Calculated properties

We ran r2SCAN+rVV10 on tetragonal Be$_2$GeP$_4$Si (No. 82) and found that its calculated smallest direct gap is 1.484 eV.
When triclinic AlPS$_2$Se$_2$ (No. 1) is calculated with N12, the directionally averaged hole effective mass (harmonic mean) is 0.996 mₑ.